1. MoTeSe (P-3m1): r²SCAN's bands fitted to HSE06's (with spin-orbit coupling) band gap of the bands used, in HSE06 with spin-orbit coupling 0.93 eV
2. BeSnP2 (I-42d): r²SCAN's bands fitted to HSE06's (with spin-orbit coupling) band gap of the bands used, in HSE06 with spin-orbit coupling 1.58 eV
3. rhombohedral NaInCl₃ (R3): r²SCAN's bands fitted to HSE06's (with spin-orbit coupling) band gap of the bands used, in HSE06 with spin-orbit coupling 3.46 eV
4. rhombohedral Sc₃GaO₆ (R3̄): r²SCAN's bands fitted to HSE06's (with spin-orbit coupling) band gap of the bands used, in HSE06 with spin-orbit coupling 6.26 eV
5. tetragonal Ag₂GaAlTe₄ (I4̄): r²SCAN's bands fitted to HSE06's (with spin-orbit coupling) band gap of the bands used, in HSE06 with spin-orbit coupling 1.63 eV
6. rhombohedral RhTe₆Br₃ (R3̄c): r²SCAN's bands fitted to HSE06's (with spin-orbit coupling) band gap of the bands used, in HSE06 with spin-orbit coupling 1.38 eV
7. monoclinic TiGe₂O₆ (C2/c): r²SCAN's bands fitted to HSE06's (with spin-orbit coupling) band gap of the bands used, in HSE06 with spin-orbit coupling 5.10 eV
8. InGeSe3 (P-31m): r²SCAN's bands fitted to HSE06's (with spin-orbit coupling) band gap of the bands used, in HSE06 with spin-orbit coupling 1.38 eV